With r²SCAN, we obtain for ZnSnAsP (R3m) a rms displacement along one axis at 0 K (Zn) of 0.049 Å, a rms displacement along one axis at 0 K (Sn) of 0.039 Å, a rms displacement along one axis at 0 K (As) of 0.042 Å and a rms displacement along one axis at 0 K (P) of 0.050 Å. Calculations on holes in the valence band of Na2SnGe2O6(OH)2 (P-1) with HSE06+SOC (remark: The holes are so heavy that they may hop rather than move in bands, which the calculation assumes) yield a highest power factor over relaxation time (900 K) of 6.4 ×10¹⁰ W/(m K² s).